rev-vdW-DF2 on r2SCAN+rVV10 geometries gives the reaction Si-O + H2 → Si-H + H-O of one molecule with one Si-O bond in a-SiO2 (at the bond with the lowest TS energy found) (remark: barely checked against measurements; a learned potential made the glass; probably about 0.2 eV too low, to judge by coupled cluster on molecules) an activation barrier (from the molecule's lowest state beside the bond) of 1.89 eV. PBEsol ΔSCF on r2SCAN+rVV10 geometries gives a C atom (bonded to 3 H and Al; C-Al 1.95 Å) of intact adsorbed AlMe3 on InGaZnO4 (amorphous, bare surface) (adsorbed at an areal density of 0.86/nm²) (remark: its lab check passed, but had no case like this; one small patch, and a learned potential made the glass; at best metastable, as a reacted form is lower) a core-level C 1s binding energy (from the vacuum level of the adsorbate-free surface, calibrated to one measured line) of 289.02 eV.